Compound & Symmetry & Case & Functional & Calculated smallest direct gap [eV] \\
\hline
InGaPSb & Pmm2 & - & sX-LDA & 0.173 \\
Sn2ZnO3 & Pmmn & - & DFT-r2SCAN & 1.725 \\
Cd₃Hg₂SeTe₄(100) slab & No. 44 & t_film = 9.1 Å & PBEsol+D3(BJ) & 1.143 \\
perovskite CaHfS₃(100) slab & - & t_film = 3.5 Å & GW (G₀W₀@r2SCAN) & 2.244 \\
Cs3Rb2AuBi2 & R-3m & - & HISS & 1.480 \\
ordered InP₀.₂₅As₀.₇₅(110) slab & No. 31 & t_film = 8.3 Å & HISS & 1.502 \\
Hf₃Zr₂SSe₉ & No. 8 & - & HSE06+D3 & 1.301 \\
Sb₂Te₃ & No. 164 & - & HISS & 0.703 \\